Q: What does PBEsol + a Boltzmann size-effect model give for TaIr (Pmma) (monocrystalline with (111) top facet, current flow along [01-1], zero surface specularity) (remark: not checked against measurements; its bulk resistivity comes from a calculation that missed its lab check; the lattice has imaginary phonons at 295 K in one or more functionals)?
A: The thin-film resistivity at 295 K (5 nm thick) is 36.9 μΩ cm, the thin-film resistivity at 295 K (10 nm thick) is 31.0 μΩ cm and the thin-film resistivity at 295 K (20 nm thick) is 28.2 μΩ cm.